First-principles data

| crystal | space group | system | functional | remark | CBM depth below vacuum [eV] | experiment |
|---|---|---|---|---|---|---|
| In$_4$S$_3$Se$_3$ | No. 6 | sheet, 1L | r2SCAN+D3(BJ) | doubtful | 4.4 | - |
| SrWO$_4$ (strontium tungsten oxide) | No. 13 | (010) surface plane, thickness t = 5.8 Å | HSE06 | - | 1.8 | - |
| SrTcO$_3$(110) surface | No. 12 | thickness t = 10.4 Å | MGGAC | - | 3.1 | - |
| ZnInAsTe(11-20) surface | No. 160 | thickness t = 10.7 Å | HSEsol+SOC | - | 4.0 | - |
| BiNO$_4$ | No. 39 | sheet, 1L | HSE06+D3 | - | 4.9 | - |
| MgPb$_2$SnSe$_4$(010) surface | No. 12 | thickness t = 4.2 Å | HSE06 | - | 2.8 | - |
| CuIrS2 | - | (11-20) film, about 14 Å thick (on the ordered crystal's own axes) | r2SCAN | - | 4.9 | - |
| BaTiO$_3$ (barium metatitanate) | No. 11 | (001) surface plane, thickness t = 12.6 Å | PBEsol | - | 1.5 | BaTiO3 (phase not stated): electron affinity = 3.82 eV (conduction band minimum relative to vacuum) |